DFT results

| formula | case | theory | remark | electronic energy of the fourth saddle point (Sn–O dissociation step) relative to the separated-reactant asymptote [kJ mol⁻¹] |
|---|---|---|---|---|
| tin-oxo resist model compound Sn(CH3)(OH)2-OSn(OH)2CH3 undergoing Sn–O cleavage by HF in aqueous medium | 3 additional explicit water molecules, 1 M etchant, pathway in which the metal first binds the incoming group | ωB97M-V/SMD//B3LYP-D4 | this method missed its lab check; no saddle was found, so a constrained structure stands in for it; includes the metal's uptake of water; the metal may hold too few waters; forms with a further bridge, which can be much lower, were left out | -63.6 |